Mg2GaVP4 (I-4), +1% biaxial strain in the (100) plane by r²SCAN+D3(BJ)-ATM => calculated minimum direct band gap 0.688 eV
ordered Ge1.5Si1.5N4 (R3), biaxial ε∥ = -4.5%, (0001) plane by PBE0@PBE => calculated minimum direct band gap 5.724 eV
ice VIII (water) (I41/amd), +1.8% shear deformation between [110] and [001] by PBE+D3 => calculated minimum direct band gap 5.651 eV [observed: unstrained H2O (ice, P63/mmc): optical gap 7.4 eV (ultraviolet absorption edge)]
Al6Se5S (Cm) by PBE+D3(BJ) => calculated minimum direct band gap 1.536 eV
La4LuSc3O12 (P-1) by PBE0 => calculated minimum direct band gap 6.616 eV
HfSSe (P3m1) by GW (G0W0 from LDA) => calculated minimum direct band gap 2.259 eV
Si2N2O (Cmc21), +2% uniaxial strain along [001] by GW (G0W0 from PBE) => calculated minimum direct band gap 6.908 eV
AgI (silver iodide) (F-43m), biaxial ε∥ = -1.5%, (001) plane by GW (G0W0 from PBE) => calculated minimum direct band gap 2.304 eV [observed: unstrained AgI (zincblende, F-43m): band gap 2.8 eV]